{"compound": "lead metaantimonate", "space_group": "No. 162", "method": "a calculation of effective masses (r2SCAN on HSE06+D3's structure, without spin-orbit coupling)", "hole mass in the lightest direction [mₑ]": 0.51, "hole mass in the heaviest direction [mₑ]": 0.91, "holes' distance to the next band at their edge [eV]": 1.69, "electrons' least distance to the next band, among the states near their edge [eV]": 2.79, "holes' least distance to the next band, among the states near their edge [eV]": 1.51}